DFT results

When MgCd3Zn2Te6 (#156) is calculated with BLYP, the formation energy from the elements is -0.59 eV/atom.
We ran PBEsol on α-cristobalite SiO2 (P41212) and found that its formation energy from the elements is -2.73 eV/atom. When it is measured, the formation enthalpy is -909 kJ/mol (α-cristobalite, 298 K).